| Formula | Symmetry | Case | Method | Mean outward shift of the defect site's first shell of neighbours [Å] | Largest shift of a host atom [Å] |
|---|---|---|---|---|---|
| ScLu3S4 | Pm-3m | neutral Sc-site vacancy, 32-atom supercell | r2SCAN | 0.020 | 0.020 |
| SiGe | P-3m1 | neutral Ge-on-Si antisite (next to 4 Si), under -1.2% of biaxial strain in the (0001) plane, 32-atom cell | PBEsol | 0.034 | 0.043 |
| AlFe2BiO6 | R3 | neutral Al-site vacancy, 40-atom supercell | PBE | 0.292 | 0.441 |
| ordered Zr0.5Ti0.5S2 | P-3m1 | neutral Ti-site vacancy, 24-atom supercell | PBE+D3(BJ) | 0.006 | 0.093 |
| InGaPSb | Pmm2 | neutral Ga vacancy, 32-atom cell | PBEsol | -0.304 | 0.566 |
| ordered MgS0.5Se0.5 | Cm | neutral Mg-site vacancy (site 6 of 6), 36-atom supercell | r2SCAN | -0.251 | 1.200 |
| GeSi5C5Sn | P3m1 | neutral Ge-on-C antisite (site 2 of 5), 36-atom supercell | PBEsol | 0.318 | 0.613 |
| K2BaSi4 | Ima2 | neutral Ba vacancy (16-fold site), 28-atom cell | PBE | 0.013 | 0.985 |